Calculated properties

At the HSE06 level, beta-CdTeO₃ in Pnma, no. 62 (single point on the r2SCAN geometry) shows a theoretical Eg (direct) of 3.93 eV.

According to optB88-vdW, Tl2Hg3Te4 in C2/c has a cell length a of 12.935 Å, a b-axis length of 7.537 Å, a c-axis length of 14.054 Å and an interaxial angle β of 118.05 °.